DFT results

* F_O in low-density a-InGaZnO4 (5.53 g/cm³), mean over sites: HSE06 (relaxed in HSE06) (remark: a learned potential made the glass; not checked against measurements; some of its traps are shallow in r2SCAN, and may ionise in a larger cell) transition level below conduction band (+1/-1) -0.46 eV